When Sr₆SeSTe₄ in C2/m is calculated with r²SCAN, the ρ_calc is 4.576 g/cm3, the average nearest-neighbor distance is 3.224 Å, the a-axis length is 24.02 Å, the length of lattice vector b is 4.606 Å, the unit-cell parameter c is 7.977 Å and the conventional-cell β is 109.4 degrees.
When HfTiZrSn in P4mm is calculated with LDA, the volume is 19.6 Å3/atom.